DFT results

Calculations on substitutional F on the S site in InBi2AgS5 (space group Cmc2_1) (site 4a at 0 0.43 0.93) with HSE (remark: further charges may be stable) yield a (+1/−1) defect level above the top of the valence band of 1.52 eV and a (+1/−1) defect level below the bottom of the conduction band of 0.34 eV.

Calculations on MgCa2BaSi2O8(01-11) surface (space group P-3) (terminated by a half layer of BaCa2 over O, from the bulk band edges) with r²SCAN yield an IP of 4.4 eV.

With r²SCAN, we obtain for the (001) surface of Ba8IrPtAu2 (space group P2/m) (ending in half a plane of Au over 2 Ba) a work function of 2.9 eV.

With r²SCAN, we obtain for CaCu5-type Ni5Y(10-11) surface (terminated by a half layer of Ni over Ni and Ni) a work function of 4.3 eV.

With r²SCAN, we obtain for a neutral Ba monovacancy in Sr3BaO4 (space group Cmmm) (Ba-rich) a defect formation energy of 7.2 eV.

Calculations on the Al–H complex (Al(Si)–H(i)) in β-Si3N4 (space group P6_3/m) with HSE yield a metastable acceptor ionization energy (0/−1) of 4.87 eV, a metastable (0/−1) defect level below the bottom of the conduction band of 0.91 eV, a metastable (−1/−2) defect level above the top of the valence band of 3.17 eV and a metastable (−1/−2) defect level below the bottom of the conduction band of 2.61 eV.

Calculations on the B–O complex (B(Si)–O(i)) in 4H-SiC with HSE (remark: B_Si–O_i(+1) can rearrange into a lower defect; B_Si–O_i can rearrange into a lower defect) yield a (+1/0) defect level above the top of the valence band of 0.78 eV and a donor ionization energy (+1/0) of 2.36 eV.

With HSE, we obtain for MoMgCa2O6(10-1) surface (space group P2_1/c) (terminated by O over O and O, from the bulk band edges) an IP of 7.8 eV.

Calculations on substitutional O on the Sb site in Zn2SrSb2 (space group P-3m1) (in the growth that favours it most) with r²SCAN+rVV10 with HSE06 band edges yield a formation energy in the +1 charge state with the Fermi level at the valence band maximum of 2.02 eV, a formation energy in the 0 charge state with the Fermi level at the valence band maximum of 1.43 eV and a formation energy in the -1 charge state with the Fermi level at the valence band maximum of 1.44 eV.

Calculations on ZnBa2TeO6 (space group R-3m) with r²SCAN yield an E_form of -2.2 eV per atom.

With r²SCAN+U, we obtain for MnPO4(101) surface (space group Pnma) (terminated by 2 O over O) a μ_loc (topmost Mn atoms) of 3.40 Bohr magnetons.

With r²SCAN with HSE06 band edges, we obtain for substitutional Sn on the Bi site in γ-BiB3O6 (space group P2_1/c) a ZPL energy for electron capture by the 0 charge state of 2.78 eV, a Franck–Condon relaxation energy on electron trapping by the 0 charge state of 1.17 eV, an average phonon energy ⟨ħω⟩ for electron trapping at a defect of charge 0 of 73 meV, a Huang–Rhys factor (lower bound) for electron capture in the 0 charge state of 15.9, a classical energy barrier to non-radiative electron capture by the defect in charge state 0 of 0.56 eV and a luminescence band maximum for radiative capture of an electron by the defect with charge 0 of 1.61 eV.

Calculations on ZnNa2Cl4(110) surface (space group Pnma) (terminated by 2 Cl over ZnCl, from the bulk band edges) with r²SCAN yield an IP of 8.3 eV.

Calculations on a Bi monovacancy in ε-Bi2O3 (in the growth that favours it most) with r²SCAN with HSE06 band edges yield a formation energy in the +3 charge state with the Fermi level at the valence band maximum of 1.81 eV, a formation energy in the +2 charge state with the Fermi level at the valence band maximum of 2.13 eV, a formation energy in the +1 charge state with the Fermi level at the valence band maximum of 2.83 eV, a formation energy in the 0 charge state with the Fermi level at the valence band maximum of 3.92 eV and a formation energy in the -3 charge state with the Fermi level at the valence band maximum of 7.70 eV.

Calculations on H in an interstitial position in In6PtGe2O9 (space group Fm-3m) (in the growth that favours it most) with r²SCAN with HSE06 band edges yield a formation energy in the +1 charge state with the Fermi level at the valence band maximum of 0.04 eV and a formation energy in the -1 charge state with the Fermi level at the valence band maximum of 4.48 eV.

Calculations on CuSrSF(101) surface (space group P4/nmm) (terminated by S over CuF) with r²SCAN yield a surface energy γ of 0.7 J/m^2.